Calculated properties

When monoclinic iron oxide Fe3O5 (C2/c) is calculated with r2SCAN+U, the atomic volume is 10 A^3/atom. When orthorhombic rubidium sodium selenide Rb5NaSe3 (Amm2) is calculated with r2SCAN+rVV10, the atomic volume is 35 A^3/atom. We ran r²SCAN on trigonal Li2LaLuSn2 intermetallic (P-3m1) and found that its atomic volume is 24 A^3/atom. When Zn2Hf3Ta2O13 (P1) is calculated with HSE, the atomic volume is 11 A^3/atom.